DFT results

Ga₈Te₅S₃ (space group Pm) was studied in r²SCAN+D3(BJ), where its hole eff. mass (directional harmonic avg.) equals 0.334 m0.
Within r²SCAN+rVV10, barium strontium chromium oxide (BaSrCrO₄) (space group P2₁/m) (remark: doubtful) is found to have a hole eff. mass (directional harmonic avg.) of 5.044 m0.
Within SCAN+rVV10, cesium cadmium thallium chloride (CsCdTlCl₆) (space group P312) (remark: doubtful) is found to have a hole eff. mass (directional harmonic avg.) of 4.400 m0.
La₂YIn₃Se₅S (space group P1) was studied in PBEsol, where its hole eff. mass (directional harmonic avg.) equals 0.271 m0 and its formation energy referenced to the C2/m phases of La₂YIn₃S₆ and La₂YIn₃Se₆ equals -0.699 meV/atom.
Within r²SCAN, Fr₆H₂BrF₃ (space group Cm) (remark: doubtful) is found to have a hole eff. mass (directional harmonic avg.) of 8.838 m0.
Within r²SCAN, ScTlGeCl₆ (space group P312) is found to have a hole eff. mass (directional harmonic avg.) of 2.781 m0.
Within LDA, NbCl₃Br (space group C2/m) (remark: doubtful) is found to have a hole eff. mass (directional harmonic avg.) of 6.512 m0.
Within vdW-DF2, Rb₆Te₅Se (space group P31m) is found to have a hole eff. mass (directional harmonic avg.) of 1.515 m0.